Calculated properties

We ran r2SCAN on Ga on As's site near the interface of Al2O3 on cation-terminated In0.5Ga0.5As(001) (4.7 Å into the In0.5Ga0.5As from interface 2, the lower cation-terminated (001) face of In0.5Ga0.5As against Al2O3, at a site bonded to 2 Ga + 2 In) (remark: one site in one model; one charge is only metastable; not converged with the cell's size; the same calculation in HSE06 missed its lab check) and found that its thermodynamic charge-state transition energy (+2/+1) from the valence band top of In0.5Ga0.5As is -0.43 eV and its thermodynamic charge-state transition energy (+1/0) from the valence band top of In0.5Ga0.5As is -0.20 eV.